| Formula | Case | Functional | Remark | Reaction energy (each species adsorbed separately) [eV] |
|---|---|---|---|---|
| the reaction AlH(CH3)2* → AlH(CH3)* + CH3* on Al-terminated RuAl(100) precovered with 1.9 PF3 per nm² | 1.07 nm² cell | optB88-vdW//rev-vdW-DF2 | this method puts whole depositions too far uphill; it may split as it lands | 0.42 |
| CH₃CH₂I(a) → C₂H₅(a) + I(a) on Ru(0001) precovered with 0.6 p-cymene/nm² | 1.59 nm² cell, cymene: p-cymene | r2SCAN+rVV10//rev-vdW-DF2 | not checked against measurements | -1.73 |
| the reaction N2H4* → NH2NH* + H* on Mo(321) precovered with 2.7 CH2CHCH2 per nm² | 1.11 nm² cell | rev-vdW-DF2 | not checked against measurements; the layer rearranges into a higher form than its reference, and a lower one may exist | -0.98 |
| reaction Al(N(CH3)2)2(acac)* → Al(N(CH3)2)2* + acac* on Al-terminated Ni2Al3(10-11) | acac: acetylacetonate | optB88-vdW//rev-vdW-DF2 | this method puts whole depositions too far uphill | 0.16 |